Computed values

compound & system & theory & remark & core-level C 1s binding-energy shift (relative to C bonded to H, 2 C and Hf in gaseous HfCp2Cl2) [eV] \\
\hline
α-cristobalite SiO$_2$(101) surface with 4.9 single silanol groups per nm² & C atom (in C10H10ClHf; bonded to H, 2 C and Hf; one of 10 alike) of the adsorbed product of the step O-H* + HfCp2Cl2 → O-Hf(C5H5)2Cl* + HCl, coverage 0.61 × 10¹⁴ cm⁻² & r2SCAN ΔSCF on r2SCAN+rVV10 geometries & not checked against measurements; the product may have lower forms & 0.03 \\